{"compound": "amorphous Zr60Nb31Hf9 oxide", "method": "r²SCAN", "remark": "a learned potential made the glass", "static dielectric constant ε_0": 24.8}
{"compound": "amorphous Si82B12Al6 oxynitride with 25% N", "method": "r2SCAN+rVV10", "remark": "a learned potential made the glass", "ρ [g/cc]": 2.466, "Young modulus [GPa]": 100, "mean cationic coordination number ⟨CN⟩": 3.86, "average bond length d_avg [Å]": 1.643, "formation energy per atom (E_form) [eV atom⁻¹]": -2.36}
{"compound": "melt-quenched amorphous Fe₈₈B₁₂", "method": "r²SCAN", "remark": "a learned potential made the glass", "ρ [g/cc]": 7.460, "CN_avg": 12.3, "average bond length d_avg [Å]": 2.516, "formation energy per atom (E_form) [eV atom⁻¹]": 0.0919}
{"compound": "glassy La₀.₇₅Zr₀.₂₅O₁.₄₃₈N₀.₁₂₅", "method": "r2SCAN+rVV10", "remark": "a learned potential made the glass", "ρ [g/cc]": 5.996, "Young modulus [GPa]": 89.7, "mean cationic coordination number ⟨CN⟩": 6.27, "average bond length d_avg [Å]": 2.386, "formation energy per atom (E_form) [eV atom⁻¹]": -3.49}
{"compound": "glassy 58.7Al₂O₃-41.3ZrO₂ (mol%)", "method": "r2SCAN+rVV10", "remark": "a learned potential made the glass", "ρ [g/cc]": 3.955, "Young modulus [GPa]": 153, "mean cationic coordination number ⟨CN⟩": 5.12, "average bond length d_avg [Å]": 1.919, "formation energy per atom (E_form) [eV atom⁻¹]": -3.34}
{"compound": "amorphous Sb35As15Se45S5", "method": "r2SCAN with HSE06's shift", "remark": "a learned potential made the glass; this method failed a lab check: Tauc gap, between like materials", "calculated Tauc optical gap [eV]": 1.08}
{"compound": "melt-quenched amorphous Ca₇₀Ti₂₅La₅", "method": "r²SCAN", "remark": "a learned potential made the glass", "ρ [g/cc]": 2.136, "CN_avg": 12.2, "average bond length d_avg [Å]": 3.688, "formation energy per atom (E_form) [eV atom⁻¹]": 0.192}
{"compound": "amorphous Zn53Ge30Sn17 oxide", "method": "r²SCAN", "remark": "a learned potential made the glass", "static dielectric constant ε_0": 11.7}
{"compound": "glassy Ge₂₅In₂₀As₆Se₄₉", "method": "r²SCAN", "remark": "a learned potential made the glass", "static dielectric constant ε_0": 20.7}
{"compound": "amorphous As40S48Se12", "method": "r²SCAN", "remark": "a learned potential made the glass", "static dielectric constant ε_0": 9.54}
{"compound": "glassy 39.7La₂O₃-19Ta₂O₅-33.3HfO₂-7.9ZrO₂ (mol%)", "method": "r2SCAN with HSE06's shift", "remark": "a learned potential made the glass", "calculated Tauc optical gap [eV]": 5.25, "refractive index at a wavelength of 633 nm": 2.052}
{"compound": "glassy Ge₃₇Te₅₀Se₁₃", "method": "r²SCAN", "remark": "a learned potential made the glass", "static dielectric constant ε_0": 23.3}
{"compound": "glassy Ge₃₁.₅As₂₄Se₄₄.₅", "method": "HSE06", "remark": "a learned potential made the glass", "calculated band gap (tail states excluded) [eV]": 1.89}
{"compound": "glassy 57.4B₂O₃-27.8Al₂O₃-14.8ZnO (mol%)", "method": "r2SCAN with HSE06's shift", "remark": "a learned potential made the glass", "calculated Tauc optical gap [eV]": 6.25, "refractive index at a wavelength of 633 nm": 1.548}
{"compound": "glassy 55ZnO-30SiO₂-15WO₃ (mol%)", "method": "r²SCAN", "remark": "a learned potential made the glass", "static dielectric constant ε_0": 9.49}
{"compound": "glassy Ge₃₇Si₅Se₅₈", "method": "r2SCAN with HSE06's shift", "remark": "a learned potential made the glass", "refractive index at a wavelength of 1550 nm": 2.889}